Relaxed structures from a DFT study of the reaction WCl4* → WCl3* + Cl* (further dissociation; following WCl5 → WCl4* + Cl*; the grafted W is bonded to four Ru of the surface) on bare Ru(0001)

They can include metastable forms and reference structures, such as a clean host or a free molecule. Learned potentials proposed many of the starting structures, and made any amorphous part.

A slab (Cl5Ru64W), relaxed in r2SCAN+rVV10 with the first 32 atoms held:
70
Lattice="10.788 0 0 -5.394 9.3427 0 0 0 22.5" pbc="T T F"
Ru 0 1.557 6
Ru 2.697 1.557 6
Ru 5.394 1.557 6
Ru 8.091 1.557 6
Ru -1.348 3.893 6
Ru 1.349 3.893 6
Ru 4.046 3.893 6
Ru 6.743 3.893 6
Ru -2.697 6.229 6
Ru 0 6.229 6
Ru 2.697 6.229 6
Ru 5.394 6.229 6
Ru -4.045 8.564 6
Ru -1.348 8.564 6
Ru 1.349 8.564 6
Ru 4.046 8.564 6
Ru 1.349 0.779 8.126
Ru 4.045 0.779 8.126
Ru 6.743 0.779 8.126
Ru 9.44 0.779 8.126
Ru 0 3.114 8.126
Ru 2.697 3.114 8.126
Ru 5.394 3.114 8.126
Ru 8.091 3.114 8.126
Ru -1.348 5.45 8.126
Ru 1.349 5.45 8.126
Ru 4.046 5.45 8.126
Ru 6.743 5.45 8.126
Ru -2.697 7.786 8.126
Ru 0 7.786 8.126
Ru 2.697 7.786 8.126
Ru 5.394 7.786 8.126
Ru -1.352 3.888 10.246
Ru 1.35 3.888 10.247
Ru 5.395 6.231 10.247
Ru -4.036 8.567 10.217
Ru -1.347 8.558 10.246
Ru 1.335 8.569 10.214
Ru -0.015 1.542 10.285
Ru 8.091 1.547 10.261
Ru 2.697 1.573 10.255
Ru 5.396 1.568 10.258
Ru 4.044 3.883 10.251
Ru 6.741 3.896 10.26
Ru -2.713 6.228 10.269
Ru -0.003 6.242 10.253
Ru 2.704 6.249 10.261
Ru 4.041 8.556 10.261
Ru 1.389 0.775 12.294
Ru 4.044 0.777 12.309
Ru 6.725 0.783 12.289
Ru 0.001 3.132 12.297
Ru 2.716 3.119 12.283
Ru 5.414 3.112 12.29
Ru 8.041 3.107 12.286
Ru -1.354 5.43 12.306
Ru 4.038 5.43 12.339
Ru 6.746 5.431 12.307
Ru 1.318 5.46 12.303
Ru -2.7 7.798 12.321
Ru 0.045 7.803 12.293
Ru 9.411 0.808 12.373
Ru 5.49 7.745 12.382
Ru 2.574 7.767 12.393
Cl 2.748 0.026 14.245
Cl -0.009 4.651 14.242
W 4.19 7.927 14.272
Cl 3.828 5.572 14.736
Cl 9.354 0.9 14.773
Cl 5.277 7.815 16.344

A slab (Cl5Ru64W), relaxed in r2SCAN+rVV10 with the first 32 atoms held:
70
Lattice="10.788 0 0 -5.394 9.3427 0 0 0 22.5" pbc="T T F"
Ru 0 1.557 6
Ru 2.697 1.557 6
Ru 5.394 1.557 6
Ru 8.091 1.557 6
Ru -1.348 3.893 6
Ru 1.349 3.893 6
Ru 4.046 3.893 6
Ru 6.743 3.893 6
Ru -2.697 6.229 6
Ru 0 6.229 6
Ru 2.697 6.229 6
Ru 5.394 6.229 6
Ru -4.045 8.564 6
Ru -1.348 8.564 6
Ru 1.349 8.564 6
Ru 4.046 8.564 6
Ru 1.349 0.779 8.126
Ru 4.045 0.779 8.126
Ru 6.743 0.779 8.126
Ru 9.44 0.779 8.126
Ru 0 3.114 8.126
Ru 2.697 3.114 8.126
Ru 5.394 3.114 8.126
Ru 8.091 3.114 8.126
Ru -1.348 5.45 8.126
Ru 1.349 5.45 8.126
Ru 4.046 5.45 8.126
Ru 6.743 5.45 8.126
Ru -2.697 7.786 8.126
Ru 0 7.786 8.126
Ru 2.697 7.786 8.126
Ru 5.394 7.786 8.126
Ru 0.019 1.564 10.212
Ru 5.377 1.566 10.248
Ru -1.346 3.892 10.232
Ru 1.343 3.889 10.246
Ru 2.698 6.229 10.219
Ru 1.357 8.56 10.25
Ru 2.703 1.544 10.263
Ru 8.086 1.555 10.251
Ru 4.05 3.879 10.257
Ru 6.736 3.896 10.257
Ru -2.702 6.235 10.251
Ru -0.006 6.241 10.269
Ru 5.392 6.238 10.269
Ru -4.062 8.567 10.272
Ru -1.349 8.568 10.256
Ru 4.034 8.567 10.264
Ru 1.37 0.785 12.295
Ru 4.025 0.765 12.292
Ru 6.71 0.771 12.337
Ru -0.027 3.109 12.315
Ru 2.699 3.113 12.307
Ru 5.412 3.117 12.286
Ru 8.099 3.135 12.318
Ru 4.035 5.412 12.299
Ru 6.721 5.444 12.282
Ru -1.361 5.456 12.318
Ru 1.377 5.478 12.302
Ru -2.683 7.81 12.292
Ru -0.014 7.783 12.302
Ru 9.478 0.858 12.361
Ru 2.613 7.736 12.368
Ru 5.431 7.758 12.388
Cl -1.346 3.938 14.242
Cl 2.689 4.626 14.244
W 3.65 8.972 14.264
Cl 6.78 0.427 14.729
Cl 5.478 7.564 14.8
Cl 9.476 0.726 16.28

A slab (Cl5Ru64W), relaxed in r2SCAN+rVV10 with the first 32 atoms held:
70
Lattice="10.788 0 0 -5.394 9.3427 0 0 0 22.5" pbc="T T F"
Ru 0 1.557 6
Ru 2.697 1.557 6
Ru 5.394 1.557 6
Ru 8.091 1.557 6
Ru -1.348 3.893 6
Ru 1.349 3.893 6
Ru 4.046 3.893 6
Ru 6.743 3.893 6
Ru -2.697 6.229 6
Ru 0 6.229 6
Ru 2.697 6.229 6
Ru 5.394 6.229 6
Ru -4.045 8.564 6
Ru -1.348 8.564 6
Ru 1.349 8.564 6
Ru 4.046 8.564 6
Ru 1.349 0.779 8.126
Ru 4.045 0.779 8.126
Ru 6.743 0.779 8.126
Ru 9.44 0.779 8.126
Ru 0 3.114 8.126
Ru 2.697 3.114 8.126
Ru 5.394 3.114 8.126
Ru 8.091 3.114 8.126
Ru -1.348 5.45 8.126
Ru 1.349 5.45 8.126
Ru 4.046 5.45 8.126
Ru 6.743 5.45 8.126
Ru -2.697 7.786 8.126
Ru 0 7.786 8.126
Ru 2.697 7.786 8.126
Ru 5.394 7.786 8.126
Ru 0.015 1.555 10.217
Ru 5.378 1.563 10.248
Ru -1.346 3.893 10.235
Ru 1.342 3.888 10.248
Ru 2.694 6.221 10.215
Ru 1.347 8.561 10.246
Ru 2.704 1.55 10.261
Ru 8.094 1.55 10.25
Ru 4.052 3.883 10.259
Ru 6.736 3.896 10.254
Ru -2.703 6.233 10.253
Ru -0.003 6.243 10.266
Ru 5.391 6.245 10.277
Ru -4.054 8.568 10.263
Ru -1.35 8.567 10.258
Ru 4.036 8.573 10.263
Ru 1.366 0.786 12.29
Ru 4.03 0.76 12.295
Ru 6.725 0.798 12.339
Ru -0.036 3.097 12.313
Ru 2.701 3.117 12.308
Ru 5.406 3.118 12.283
Ru 8.109 3.135 12.309
Ru 4.036 5.41 12.304
Ru 6.721 5.444 12.286
Ru -1.356 5.463 12.318
Ru 1.37 5.461 12.305
Ru -2.683 7.811 12.288
Ru -0.022 7.793 12.305
Ru 9.464 0.852 12.359
Ru 2.612 7.725 12.373
Ru 5.442 7.784 12.381
Cl 2.691 4.615 14.241
Cl -1.331 3.941 14.25
W 3.467 8.73 14.269
Cl 7.041 0.932 14.731
Cl 5.584 7.788 14.789
Cl 2.772 7.829 16.312
